First-principles data

| Crystal | Space group | System | Method | Shortest Al–Se bond length, q = +3 [Å] | Shortest Al–Se bond length, q = +1 [Å] | Shortest Al–Zn bond length, q = 0 [Å] | Shortest Al–Se bond length, q = -1 [Å] |
|---|---|---|---|---|---|---|---|
| tetragonal MgZnSe2 | P-4m2, #115 | Al(i), an ordered alloy | HSE06 hybrid DFT | 2.38 | 2.55 | 2.39 | 2.45 |